Computed values

(11-20) hexagonal AlGd3NiO7 surface (space group P63)
functional: the study of adsorption in HSE06+D4 (starting from r2SCAN's structures)
energy of adsorption of carbon from D4-corrected HSE06: 5.11 eV
ΔE_ads(H2O) at the HSE06-D4 level: -1.50 eV
HSE06-D4 adsorption energy of C relative to that of H2O: 6.61 eV

orthorhombic Ag3Cs6MnTa2Te12 (space group Fddd)
functional: r2SCAN+rVV10
volume: 39.5 Å³ per atom

tetragonal Te6Tl2Zn5 (space group P-4m2)
functional: HSE06
calculated E_gap: 0.86 eV

tetragonal AuRbSrTe (space group P4/mmm), face: (0 0 1)
functional: r2SCAN+rVV10
weighted surface energy of the Wulff shape: 0.30 J/m²
flatness of the equilibrium crystal shape: 1.38
elongation of the equilibrium crystal habit: 1
5 nm particle formation energy: -0.919 eV atom⁻¹
contribution of {001} to the surface area of the equilibrium crystal shape (ECS): 37 %

orthorhombic AgGeInS4 (space group Pna21)
functional: r²SCAN
density: 4.16 g/cm³
ΔE vs. competing phases: 11 meV/atom
cohesive energy (E_coh): 3.49 eV atom⁻¹

NiSO4 (space group Cmcm), (011) surface, slab: large
functional: the study of adsorption in HSE06+D4 (starting from r2SCAN's structures)
ΔE_ads(CO) at the HSE06-D4 level: -0.85 eV

cubic Ba3BiI3 (space group I4132)
functional: r2SCAN+rVV10
net magnetic moment μ: 0.00 μB per atom

orthorhombic Al2O6Te (space group Pnma)
functional: r²SCAN
E_f: -2.29 eV atom⁻¹

(112) tetragonal As2Br2Cd2Si surface (space group I-42d)
functional: r2SCAN+rVV10
remark: may be polar
γ_surf: 0.49 J/m²

rhombohedral Ni3O8V2 (space group R-3m)
functional: r2SCAN+U
incompressibility: 149 GPa
observed: Ni3O8V2 (orthorhombic, kagome staircase, Cmce): bulk modulus 139 GPa (298 K, third-order Birch-Murnaghan fit, hydrostatic data to 7.6 GPa, high-pressure powder XRD)

LiCa2Mg12Ni4AlO20 (space group C2/m)
functional: r2SCAN+U+rVV10
E_f: -2.67 eV atom⁻¹

orthorhombic Si2Ta3Ti (space group Cmmm)
functional: r²SCAN
incompressibility: 209 GPa

(110) orthorhombic Cl2Cs2PdRb2Te2 surface (space group Cmmm)
functional: r2SCAN+rVV10
γ_surf: 0.33 J/m²

beta-HgS (space group F-43m), H_i defect
functional: the study of a defect (r2SCAN+rVV10, against HSE06's band edges)
ΔH_f of the defect at E_F = E_VBM + E_g/2 in its most favorable growth limit: 0.42 eV

monoclinic InS2Tl (space group C2/c)
functional: r2SCAN+rVV10
density: 5.90 g/cm³
ΔE vs. competing phases: 35 meV/atom
cohesive energy (E_coh): 3.47 eV atom⁻¹

monoclinic AsGe (space group C2/m)
functional: r²SCAN
G-modulus: 18 GPa
modulus of elasticity: 44 GPa